Computed values

crystal, case, theory, remark, ΔE_ads (negative means binding) [eV]
"bis(N,N'-diisopropylacetamidinato)iron adsorbed on α-cristobalite SiO2(101) with 4.9 single silanols per nm²", "coverage 0.61 per nm², intact", ωB97M-V//r²SCAN+rVV10, the same calculation in r2SCAN+rVV10 missed its lab check, -1.35